Calculated properties

rev-vdW-DF2 gives SiCl2CH3 on the Co/Si-terminated (110) surface of CoSi2 a minimum adsorbate–surface Si–Co distance of 2.23 Å, a C-H bond length of the adsorbed species of 1.10 Å, a C-Si bond length of the adsorbed species of 1.87 Å and a longest silicon-chlorine bond length in the adsorbate of 2.17 Å.